crystal & system & method & remark & C 2p contribution to the orbital occupied by the extra electron at the optimized anion geometry [%] & Te 5p contribution to the orbital occupied by the extra electron at the optimized anion geometry [%] & C 2s contribution to the orbital occupied by the extra electron at the optimized anion geometry [%] & Te 5s contribution to the orbital occupied by the extra electron at the optimized anion geometry [%] & excess-electron MO fraction outside the free atoms' occupied AO shells (optimized anion) [%] & RMS radius of the excess-electron orbital in the relaxed anion [Å] \\
\hline
gaseous TePh2 & name: diphenyltellurium & ωB97M-V//ωB97X-D3(BJ) & the ion is at best metastable & 37 & 34 & 12 & 8 & 7 & 2.4 \\